DFT-PBEsol predicts that Sc₂YGa₂InN₆ (Amm2) (remark: doubtful: the cell and its end members may not have kept one structure) has an InGa₂Sc₃N₆–InGa₂Y₃N₆ mixing energy (Amm2 endmembers as reference) of 12.28 meV per atom.